SnFeCaF6 (P42nm) was studied in r²SCAN+U, where its mean Bader charge (Ca) equals 1.69 e, its mean Bader charge (Fe) equals 1.60 e, its mean Bader charge (Sn) equals 1.66 e and its mean Bader charge (F) equals -0.82 e.
Within r²SCAN, Mg4B6O12S (I-43m) is found to have a mean Bader charge (Mg) of 1.74 e, a mean Bader charge (B) of 2.45 e, a mean Bader charge (O) of -1.67 e and a mean Bader charge (S) of -1.65 e.
Within r²SCAN, Co5AgS8 (F-43m) is found to have a mean Bader charge (Ag) of 0.45 e, a mean Bader charge (Co) of 0.81 e and a mean Bader charge (S) of -0.56 e.
Pt5PdB3 (C2/m) was studied in r²SCAN, where its mean Bader charge (Pd) equals 0.07 e, its mean Bader charge (Pt) equals -0.25 e and its mean Bader charge (B) equals 0.39 e.